DFT results

amorphous InGaZnO4, 11 non-hydroxyl O atoms (those within 4 Å of the defect) at interstitial H (charge +1; as a hydroxyl; nearest metals Zn at 2.3 Å, Zn at 2.3 Å, Zn at 2.6 Å, Zn at 2.6 Å and In at 2.8 Å) by r2SCAN (remark: not checked against measurements; a learned potential made the glass; without the cell's charged background, about 0.2 eV higher per unit of positive charge) => initial-state contribution to the mean oxygen 1s binding-energy shift from the same atoms in the absence of the defect 0.08 eV
amorphous 2:1:1 indium-gallium-zinc oxide, 13 O atoms (those within 4 Å of the defect) at interstitial H (charge -1; as H on metal; nearest metals Zn at 1.7 Å, Zn at 1.8 Å, In at 2.1 Å, In at 3.1 Å and In at 3.3 Å) by r2SCAN (remark: not checked against measurements; a learned potential made the glass; usually not the lowest form at this charge; without the cell's charged background, about 0.2 eV higher per unit of positive charge) => initial-state contribution to the mean oxygen 1s binding-energy shift from the same atoms in the absence of the defect -0.09 eV
amorphous In-Ga-Zn oxide (In:Ga:Zn = 5:1:6), 12 O atoms (those within 4 Å of the defect) at an O vacancy (charge 0; the missing O was bonded to 2 In and 1 Ga; nearest metals Ga at 1.5 Å, In at 1.8 Å, Zn at 3.2 Å, In at 3.3 Å and Zn at 3.4 Å) by r2SCAN (remark: not checked against measurements; a learned potential made the glass; includes a lasting rearrangement of the glass) => initial-state contribution to the mean oxygen 1s binding-energy shift from the same atoms in the absence of the defect -0.35 eV
amorphous 2:1:2 indium-gallium-zinc oxide, 11 non-hydroxyl O atoms (those within 4 Å of the defect) at interstitial H (charge -1; as a hydroxyl; nearest metals In at 2.6 Å, Zn at 2.7 Å, In at 2.7 Å, In at 2.7 Å and In at 2.8 Å) by r2SCAN (remark: not checked against measurements; a learned potential made the glass; it may ionize in a larger cell; metals trap two of the electrons, and in HSE06 such forms are almost never as stable as charge +1; includes a lasting rearrangement of the glass; without the cell's charged background, about 0.2 eV higher per unit of positive charge) => initial-state contribution to the mean oxygen 1s binding-energy shift from the same atoms in the absence of the defect -0.05 eV